Calculated properties

formula & symmetry & theory & result \\
\hline
Li2Mn3SbO8 & P-1 & r2SCAN+U & electrons per atom (filled shells, O 2p) 5.1; band centre from the valence band top (filled shells, O 2p) -3.84 eV \\
tetragonal La₅GeS₄ & I4/m & r2SCAN+rVV10 & electrons per atom (filled shells, La 5d) 2.0; electrons per atom (filled shells, La 4f) 0.2; band centre from the Fermi level (filled shells, La 4f) -2.37 eV; electrons per atom (filled shells, Ge 4s) 1.3; band centre from the Fermi level (filled shells, Ge 4s) -7.86 eV; electrons per atom (filled shells, Ge 4p) 2.9 \\
orthorhombic Sr₂Bi₂O₇ & Imma & r2SCAN meta-GGA & electrons per atom (filled shells, Bi 6s) 1.0; band centre from the valence band top (filled shells, Bi 6s) -8.54 eV; electrons per atom (filled shells, Bi 6p) 1.1; band centre from the valence band top (filled shells, Bi 6p) -3.72 eV; electrons per atom (filled shells, O 2p) 5.1; band centre from the valence band top (filled shells, O 2p) -1.68 eV \\
Mg6AuZn5 & P2/m & r2SCAN meta-GGA & electrons per atom (filled shells, Au 5d) 9.8; band centre from the Fermi level (filled shells, Au 5d) -5.32 eV; electrons per atom (filled shells, Zn 3d) 10; band centre from the Fermi level (filled shells, Zn 3d) -7.74 eV \\